## InGaZnO4 in the amorphous state, O atom (neighbours Ga at 1.90 Å (which has 5 O), Ga at 1.94 Å (5 O), Ga at 2.07 Å (5 O), In at 2.17 Å (5 O); 2.34 Å from the defect) at an O vacancy with one H 2.9 Å away (charge 0; as H on metal; the missing O was bonded to 3 In and 1 Ga; the metals nearest to the vacant site are In at 1.8 Å, In at 2.2 Å, Ga at 2.2 Å, In at 3.4 Å and In at 3.6 Å)
HSE06 on r2SCAN geometries results
remark: not checked against measurements; a learned potential made the glass; it may ionize in a larger cell; this form is never the stable one in HSE06
isotropic ¹⁷O hyperfine coupling: -68.5 MHz
principal ¹⁷O hyperfine value (smallest in size): -59.2 MHz
principal ¹⁷O hyperfine value (middle in size): -59.5 MHz
principal ¹⁷O hyperfine value (largest in size): -86.7 MHz

## In-Ga-Zn oxide (amorphous, 2:1:2 metal atomic ratio), O atom (neighbours Zn at 1.91 Å (which has 3 O), In at 2.23 Å (6 O), In at 2.24 Å (6 O); 2.44 Å from the defect) at an O vacancy with one H 3.3 Å away (charge 0; as H on metal; the missing O was bonded to 1 In, 1 Ga and 1 Zn; the metals nearest to the vacant site are In at 1.7 Å, Zn at 2.1 Å, In at 2.2 Å, Ga at 3.4 Å and In at 3.5 Å)
r2SCAN results
remark: not checked against measurements; a learned potential made the glass; this form is never the stable one in HSE06
isotropic ¹⁷O hyperfine coupling: -27.1 MHz
principal ¹⁷O hyperfine value (smallest in size): -17.7 MHz
principal ¹⁷O hyperfine value (middle in size): -17.8 MHz
principal ¹⁷O hyperfine value (largest in size): -45.8 MHz

## amorphous indium-zinc oxide (5:1 In:Zn), O atom (neighbours In at 2.10 Å (which has 5 O), In at 2.13 Å (6 O), In at 2.25 Å (6 O), In at 2.42 Å (5 O); 3.06 Å from the defect) at an O vacancy with one H 3.6 Å away (charge 0; as H on metal; the missing O was bonded to 4 In; the metals nearest to the vacant site are In at 2.0 Å, In at 2.2 Å, In at 2.4 Å, In at 2.5 Å and In at 3.5 Å)
HSE06 on r2SCAN geometries results
remark: not checked against measurements; a learned potential made the glass; it may ionize in a larger cell; this form is never the stable one in HSE06
isotropic ¹⁷O hyperfine coupling: -49.6 MHz
principal ¹⁷O hyperfine value (smallest in size): -41.8 MHz
principal ¹⁷O hyperfine value (middle in size): -42.2 MHz
principal ¹⁷O hyperfine value (largest in size): -64.8 MHz

## In-Ga-Zn oxide (amorphous, 3:1:2 metal atomic ratio), O atom (neighbours Ga at 1.86 Å (which has 4 O), Ga at 1.88 Å (4 O), Ga at 1.89 Å (3 O); 3.09 Å from the defect) at an O vacancy with one H 3.6 Å away (charge 0; as H on metal; the missing O was bonded to 3 In and 1 Ga; the metals nearest to the vacant site are Zn at 1.7 Å, Ga at 1.8 Å, In at 2.5 Å, Zn at 2.9 Å and Zn at 3.5 Å)
r2SCAN results
remark: not checked against measurements; a learned potential made the glass; this form is never the stable one in HSE06
isotropic ¹⁷O hyperfine coupling: -62.5 MHz
principal ¹⁷O hyperfine value (smallest in size): -53.2 MHz
principal ¹⁷O hyperfine value (middle in size): -53.6 MHz
principal ¹⁷O hyperfine value (largest in size): -80.6 MHz

## amorphous indium-gallium oxide (3:1 In:Ga), O atom (neighbours In at 2.13 Å (which has 6 O), In at 2.17 Å (5 O), In at 2.19 Å (5 O), In at 2.27 Å (6 O); 3.29 Å from the defect) at an O vacancy with one H 3.2 Å away (charge 0; as H on metal; the missing O was bonded to 4 In; the metals nearest to the vacant site are In at 1.9 Å, In at 2.0 Å, In at 2.4 Å, In at 3.8 Å and In at 3.8 Å)
HSE06 on r2SCAN geometries results
remark: not checked against measurements; a learned potential made the glass; it may ionize in a larger cell; this form is never the stable one in HSE06
isotropic ¹⁷O hyperfine coupling: -55.1 MHz
principal ¹⁷O hyperfine value (smallest in size): -47.7 MHz
principal ¹⁷O hyperfine value (middle in size): -47.9 MHz
principal ¹⁷O hyperfine value (largest in size): -69.8 MHz

## In-Ga-Zn oxide (amorphous, 2:3:1 metal atomic ratio), O atom (neighbours Zn at 1.98 Å (which has 4 O), Ga at 2.04 Å (5 O), In at 2.12 Å (5 O), In at 2.25 Å (6 O); 5.03 Å from the defect) at an O vacancy holding one H (charge 0; as H on metal; the missing O was bonded to 1 In and 2 Ga; nearest metals Ga at 1.7 Å, In at 2.2 Å, Ga at 2.4 Å, Ga at 3.4 Å and Ga at 3.8 Å)
HSE06 on r2SCAN geometries results
remark: not checked against measurements; a learned potential made the glass; this form is never the stable one in HSE06
isotropic ¹⁷O hyperfine coupling: -76.0 MHz
principal ¹⁷O hyperfine value (smallest in size): -62.0 MHz
principal ¹⁷O hyperfine value (middle in size): -62.0 MHz
principal ¹⁷O hyperfine value (largest in size): -105 MHz

## amorphous gallium-zinc oxide (1:1 Ga:Zn), O atom (neighbours Ga at 1.79 Å (which has 4 O), Zn at 1.96 Å (4 O), Zn at 1.98 Å (3 O); 2.68 Å from the defect) at an O vacancy holding one H (charge 0; as H on metal; the missing O was bonded to 1 Ga and 3 Zn; nearest metals Zn at 1.9 Å, Zn at 2.1 Å, Ga at 2.1 Å, Zn at 3.0 Å and Ga at 3.3 Å)
LAK on r2SCAN geometries results
remark: not checked against measurements; a learned potential made the glass; the structure isn't a minimum in HSE06; it may ionize in a larger cell; this form is never the stable one in HSE06
isotropic ¹⁷O hyperfine coupling: -37.3 MHz
principal ¹⁷O hyperfine value (smallest in size): -33.0 MHz
principal ¹⁷O hyperfine value (middle in size): -33.4 MHz
principal ¹⁷O hyperfine value (largest in size): -45.6 MHz